{"compound": "ordered ZnSi0.5Ge0.5P2", "space_group": "I-4, #82", "method": "PET-OMat-S (machine-learned potential)", "bulk modulus K [GPa]": 78}
{"compound": "ordered Al0.75Ga0.25Sb", "space_group": "P-43m, #215", "method": "DFT (PBEsol)", "bulk modulus K [GPa]": 53}
{"compound": "purple plague (AuAl2)", "method": "DFT (PBE)", "bulk modulus K [GPa]": 105}
{"compound": "ordered Sn0.5Si0.5O2", "space_group": "I41/amd, #141", "method": "SevenNet-0 (machine-learned potential)", "bulk modulus K [GPa]": 194}
{"compound": "Sr", "space_group": "Im-3m", "method": "revPBE", "bulk modulus K [GPa]": 18, "measured": "Sr (Fm-3m): bulk modulus 11.61 GPa"}
{"compound": "ordered In0.6Al0.4As0.2Sb0.8", "space_group": "R3m, #160", "method": "PET-OMat-S (machine-learned potential)", "bulk modulus K [GPa]": 42}
{"compound": "ordered Ge0.5Si0.5O2", "space_group": "P21/c, #14", "method": "rigid-ion Morse (force field)", "bulk modulus K [GPa]": 291}
{"compound": "rock-salt AlAs", "space_group": "Fm-3m, #225", "method": "DFT (LDA)", "bulk modulus K [GPa]": 92, "measured": "AlAs (zincblende, F-43m): bulk modulus 74 GPa"}
{"compound": "Na4ClF3", "space_group": "Pm-3m, #221", "method": "optB88-vdW", "bulk modulus K [GPa]": 38}
{"compound": "SnSi3Ge4", "space_group": "P-43m", "method": "GFN1-xTB (tight binding)", "bulk modulus K [GPa]": 75}
{"compound": "ordered Mg0.25Cd0.25Zn0.5Te", "space_group": "Cm, #8", "method": "MACE-MPA-0 (machine-learned potential)", "bulk modulus K [GPa]": 40}
{"compound": "rock-salt LiBr", "method": "DFT (PBE)", "bulk modulus K [GPa]": 26, "measured": "bulk modulus 23.8 GPa (rocksalt, 293 K)"}